Calculated properties

crystal	symmetry	system	theory	result
LiPtSn	F-43m	-	HSE12s	D(E) averaged from about 0.4 eV below to about 0.4 eV above EF 0.405 states/eV per atom
MnGaAl	P42/mmc	neutral Ga-on-Mn antisite, 24-atom cell	PBEsol	D(E) averaged from about 0.4 eV below to about 0.4 eV above EF 0.525 states/eV per atom; spin polarisation in the vicinity of the Fermi level 1.94 %; total magnetization of the cell 5.219 μB; maximum spin magnetic moment on a single atom 1.271 μB
Hf₂V₃Co	R-3m	neutral hafnium vacancy (Vac_Hf), 24-atom cell	PBEsol	D(E) averaged from about 0.4 eV below to about 0.4 eV above EF 1.269 states/eV per atom
IrSn	P-3m1	titanium incorporated on the tin sublattice (Ti_Sn), 1 in 18	r2SCAN	D(E) averaged from about 0.4 eV below to about 0.4 eV above EF 0.410 states/eV per atom
TaPd₂	Immm	gallium incorporated on the palladium sublattice (Ga_Pd), 1 in 18	PBEsol	D(E) averaged from about 0.4 eV below to about 0.4 eV above EF 0.544 states/eV per atom
Nb₂WMo₄	R3m	-	PBEsol	D(E) averaged from about 0.4 eV below to about 0.4 eV above EF 0.514 states/eV per atom
LaY₅SbAs₅	P1	-	WC	D(E) averaged from about 0.4 eV below to about 0.4 eV above EF 0.146 states/eV per atom
Sn₄Sb₃Te	Cmmm	-	PBEsol	D(E) averaged from about 0.4 eV below to about 0.4 eV above EF 0.476 states/eV per atom
Y2Sc6O	Fm-3m	Ti substituting for Y, 1 in 8	PBEsol	D(E) averaged from about 0.4 eV below to about 0.4 eV above EF 1.407 states/eV per atom
Hf₂Zr₂WC₅	R3m	sodium incorporated on the hafnium sublattice (Na_Hf) (site 2 of 2), 1 in 6	PBEsol	D(E) averaged from about 0.4 eV below to about 0.4 eV above EF 0.350 states/eV per atom
Ta2NbB6	P-31m	neutral B vacancy, 27-atom cell	TPSS	D(E) averaged from about 0.4 eV below to about 0.4 eV above EF 0.270 states/eV per atom
Sr₃HfAl₂O₉	P-3m1	gallium incorporated on the aluminum sublattice (Ga_Al), 16.7% Ga	PBEsol	D(E) averaged from about 0.4 eV below to about 0.4 eV above EF 0.610 states/eV per atom
Nb₃B₄	C2/m	silver incorporated on the niobium sublattice (Ag_Nb) (12-fold site), 1 in 15	r²SCAN+D3(BJ)-ATM	D(E) averaged from about 0.4 eV below to about 0.4 eV above EF 0.229 states/eV per atom
Ga₆NAs₄Sb	Cm	neutral arsenic vacancy (V_As) (site 2 of 4), 36-atom cell	HSE06	D(E) averaged from about 0.4 eV below to about 0.4 eV above EF 0.085 states/eV per atom
Ru2Al3	I4/mmm	Pt substituting for Al (next to 6 Al and 8 Ru), 16.7% Pt	LDA	D(E) averaged from about 0.4 eV below to about 0.4 eV above EF 0.419 states/eV per atom
CaCu₃S₃	R-3	magnesium incorporated on the calcium sublattice (Mg_Ca), 1 in 4	TASK	D(E) averaged from about 0.4 eV below to about 0.4 eV above EF 0.637 states/eV per atom